Computed values

- PdAs$_{2}$S$_{4}$ (space group No. 12): r2SCAN+rVV10 E$_{f}$ -0.19 eV/atom
- NbTi$_{2}$O$_{5}$ (space group No. 7): r2SCAN+U E$_{f}$ -3.05 eV/atom
- Zr$_{4}$Y$_{2}$O$_{11}$ (space group No. 9): r2SCAN E$_{f}$ -3.81 eV/atom
- CoBi$_{2}$O$_{5}$ (space group No. 36): r2SCAN+U+rVV10 E$_{f}$ -1.17 eV/atom
- K3MoN3 (space group Cmcm): r2SCAN E$_{f}$ -0.53 eV/atom
- Sr$_{3}$P$_{2}$ (space group No. 141), without spin polarization: r2SCAN E$_{f}$ -1.04 eV/atom; vs experiment: Sr3P2 (phase not stated): formation enthalpy = -152 kcal/mol (298 K)
- AuLi$_{8}$ (space group No. 139): r2SCAN E$_{f}$ -0.17 eV/atom
- AlLiB$_{4}$C$_{4}$ (space group No. 186): r2SCAN E$_{f}$ -0.18 eV/atom
- GaO (space group No. 14), without spin polarization: r2SCAN E$_{f}$ -1.72 eV/atom
- stannite CdAg$_{2}$GeSe$_{4}$ (space group No. 121): r2SCAN+rVV10 E$_{f}$ -0.34 eV/atom
- ReWTa$_{2}$TiB$_{4}$C$_{3}$ (space group No. 156): r2SCAN E$_{f}$ -0.56 eV/atom
- Hf3O4H4 (space group C2/m): r2SCAN E$_{f}$ -2.15 eV/atom
- GaGe3N5 (space group Pna21): r2SCAN E$_{f}$ -0.22 eV/atom
- HfPd$_{2}$O$_{5}$ (space group No. 10): r2SCAN E$_{f}$ -1.68 eV/atom
- CrTi$_{3}$C (space group No. 11): r2SCAN E$_{f}$ -0.39 eV/atom
- ZrSc$_{2}$O$_{5}$ (space group No. 9): r2SCAN E$_{f}$ -3.75 eV/atom